Simulation summary

TPSS run on ZrS₃ (zirconium trisulphide) (space group #63), under 1.5 GPa pressure finished: calculated minimum direct energy gap = 0.985 eV [observed: ZrS3 (ZrSe3 type, P21/m) at ambient pressure: smallest direct gap 2.57 eV (single crystal, E perpendicular to b, optical absorption)]
rev-vdW-DF2 run on GeIrMnMo (space group #216) (remark: doubtful) finished: D(E) averaged from about 0.2 eV below to about 0.2 eV above E_F = 0.348 states/eV per atom, average v_F = 3.296 10⁵ m/s, spin polarisation near the Fermi level = 46.64 %, largest single-site spin moment (m_max) = 2.627 Bohr magnetons
PET-MAD-S 1.6 (machine-learned potential) run on CdMg₂SnTe₄ (space group #12) finished: bulk modulus B = 46 GPa
GGA-PBEsol run on GaPt₂Sc₃ (space group #71), (010) biaxial strain, ε = +0.5% finished: D(E) averaged from about 0.2 eV below to about 0.2 eV above E_F = 0.543 states/eV per atom, strain-induced change in total energy = 0.341 meV atom⁻¹, direction-averaged in-plane stress σ_ip (positive for tension) = 0.723 GPa